Computed values

When C$_{2}$Hf$_{2}$KO$_{2}$Zr (space group No. 166) is calculated with DFT (r2SCAN), the volume per atom is 13 Å3/atom.
When neutral V_{O} in LaBiGeO₆ (space group P312) is calculated with r²SCAN+rVV10, the vacancy-induced Δμ$_{tot}$ is 0.00 μ_B.
We ran DFT (r2SCAN) on the (10-12) surface of Sc3Fe5Co (space group P-3m1) and found that its specific surface energy is 2.2 J m-2.
We ran DFT (r2SCAN) on Ba2CuNbO6 (space group Fm-3m) and found that its crystallographic density D$_{x}$ is 6.68 g cm⁻³, its energy relative to competing phases is 39 meV/atom and its cohesive energy (E$_{coh}$) is 5.68 eV atom⁻¹.